Simulation summary

Q: What does RPBE//rev-vdW-DF2 give for the elementary step MoOF4* + * → MoF4* + O* on Mo(111) (remark: it probably has a faster way to split; a reactant or product has no intact minimum; further bonds break past the saddle)?
A: The transition-state energy relative to the adsorbed reactant is 0.78 eV and the energy of the activated complex relative to the reactant in the gas phase is -2.41 eV.

Q: What does HSE give for Y on Al's site in alpha-Al2O3 [R-3c] (in its lowest form at each charge) (remark: the supercell may bias an open shell's anisotropy; not checked against measurements)?
A: The Fermi level above E_V at which the stable charge state changes between +1 and 0, for a hydrostatic volume change of -1.5% is 0.386 eV, the Fermi level above E_V at which the stable charge state changes between +1 and 0, for a hydrostatic volume change of +1.5% is 0.441 eV, the Fermi level above E_V at which the stable charge state changes between +1 and 0, with -2% biaxial strain in the (001) plane is 0.395 eV, the Fermi level above E_V at which the stable charge state changes between +1 and 0, with +2% biaxial strain in the (001) plane is 0.307 eV, the thermodynamic transition level (+1/0) relative to the valence band maximum, uniaxial stress along [100] giving -1% strain, energetically preferred orientation is 0.429 eV and the thermodynamic transition level (+1/0) relative to the valence band maximum, uniaxial stress along [100] giving +1% strain, energetically preferred orientation is 0.405 eV.

Task: estimate the GGA-PBEsol result for TiN (remark: not checked against measurements).
Answer: ρ₀λ product (constant mean free path approximation) 5.95 ×10⁻¹⁶ Ω m²

Q: What does LAK + Boltzmann transport with a constant mean free path give for Rh2P [Fm-3m] (r2SCAN structure) (remark: not checked against measurements)?
A: The orbital MR (B ⊥ I, Bλ = 100 T nm, three-axis average) is 0.27 %, the orbital MR (B ⊥ I, Bλ = 1000 T nm, three-axis average) is 13 %, the orbital contribution to the longitudinal magnetoresistance at Bλ = 100 T nm, averaged over x, y and z is 0.073 % and the orbital contribution to the longitudinal magnetoresistance at Bλ = 1000 T nm, averaged over x, y and z is 2.0 %.

Task: estimate the PBEsol at r²SCAN's lattice result for a nearest-neighbor C_Si–K_i pair in alpha-quartz SiO2 [P3221, #154] (charge +1, C1 symmetry, local vibrational mode: the 2nd highest of 4, in a phonon gap) (remark: its lab check passed, but had no case like this; may depend on the cell's size and k-points).
Answer: harmonic frequency 955 cm⁻¹

Q: What does scalar-relativistic PBE0 give for an isolated pair of neutral Ti and Lu atoms (lowest electronic state found, relative to the separate atoms) (remark: not checked against measurements)?
A: The interatomic potential energy U(r) at r = 2.2 Å is -0.671 eV.

Q: What does RPBE on rescaled r²SCAN geometries give for an extra Cl atom in amorphous WN (mean over cells, without zero-point energy) (remark: not checked against measurements; leaves out a cell with no converged saddle; for H in metallic glasses such barriers are mostly above the measured ones; a learned potential made the glass)?
A: The activation energy for permeation per atom relative to Cl2 gas is 5.07 eV.

Task: estimate the rev-vdW-DF2 on r²SCAN+rVV10 geometries result for one Cl atom on free-standing monolayer h-BN with a divacancy (remark: barely checked against measurements).
Answer: BE at the most stable site (vs. gas-phase atom, positive if bound) 4.08 eV, energy relative to ½ Cl2 (at its deepest site) -2.66 eV and energy relative to an adatom on the pristine sheet (at its deepest site) -3.33 eV